First-principles data

gas-phase reaction Mo(MeCp)(CO)(NO) + SiF(OH)(OSiH3)2 → MoH(OSiF(OSiH3)2)(MeCp)(CO)(NO), second reactant: a molecular model of a silanol beside a fluoride; surface modeled: silica / transition-state theory with Eckart tunneling on ωB97M-V//ωB97X-D3(BJ) (remark: not checked against measurements; overstated, as the saddle lies below the reactants) / log10 of the bimolecular rate constant in cm³/(molecule·s) at 100 °C (high-pressure limit): -14.3 / log10 of the bimolecular rate constant in cm³/(molecule·s) at 200 °C (high-pressure limit): -15.0 / log10 of the bimolecular rate constant in cm³/(molecule·s) at 300 °C (high-pressure limit): -15.5 / log10 of the bimolecular rate constant in cm³/(molecule·s) at 400 °C (high-pressure limit): -15.8